DFT results

(110) Ga2IrLi surface [Fm-3m], 6.4 Å thick layer / r²SCAN / density of states N(E) averaged over approximately EF ± 0.2 eV 0.413 states/eV per atom
(100) Ag3Sb surface [Pmmn], 9.8 Å thick layer / GGA-PBEsol / density of states N(E) averaged over approximately EF ± 0.2 eV 0.219 states/eV per atom
ordered ZrSnS0.5Se3.5 [Cm], isolated sheet, 1 ML / LDA / density of states N(E) averaged over approximately EF ± 0.2 eV 0.211 states/eV per atom
FeB-type MnB [Pnma], (001) surface, 8.1 Å film / LDA / density of states N(E) averaged over approximately EF ± 0.2 eV 0.784 states/eV per atom / spin polarization near the Fermi level 33.07 % / largest on-site spin moment 1.966 μ_B
Au3In [Pmmn] / PBE+D3(BJ) / density of states N(E) averaged over approximately EF ± 0.2 eV 0.294 states/eV per atom
FeB [Cmcm], (001) surface, 5.9 Å film / GGA-PBE / density of states N(E) averaged over approximately EF ± 0.2 eV 0.765 states/eV per atom / spin polarization near the Fermi level -50.62 % / largest on-site spin moment 1.683 μ_B
TaMoS4 [Pm], sheet, 2 layers / GGA-PBE / density of states N(E) averaged over approximately EF ± 0.2 eV 0.430 states/eV per atom
(001) BaSi surface [Cmcm], 10.4 Å thick layer / SCAN / density of states N(E) averaged over approximately EF ± 0.2 eV 0.590 states/eV per atom
AlB2 [P6/mmm] / r²SCAN / density of states N(E) averaged over approximately EF ± 0.2 eV 0.117 states/eV per atom
(110) B2 AlCo surface, 8.0 Å thick layer / LDA / density of states N(E) averaged over approximately EF ± 0.2 eV 0.715 states/eV per atom
(010) Al2Ba3Si2 surface [Immm], 12.5 Å thick layer / r²SCAN / density of states N(E) averaged over approximately EF ± 0.2 eV 0.601 states/eV per atom
(110) GaLi2Rh surface [F-43m], 4.2 Å thick layer / GGA-PBE / density of states N(E) averaged over approximately EF ± 0.2 eV 0.455 states/eV per atom
CoNiSi2 [Pmc21], (010) surface, 11.5 Å film / rev-vdW-DF2 / density of states N(E) averaged over approximately EF ± 0.2 eV 0.491 states/eV per atom
B31 NiSi / RPBE / density of states N(E) averaged over approximately EF ± 0.2 eV 0.268 states/eV per atom
ordered PtS0.5Se0.5Te [P3m1], isolated sheet, layer count 3 / LDA / density of states N(E) averaged over approximately EF ± 0.2 eV 0.320 states/eV per atom
tetragonal BaNi2As2 [I4/mmm] / GGA-PBE / density of states N(E) averaged over approximately EF ± 0.2 eV 0.753 states/eV per atom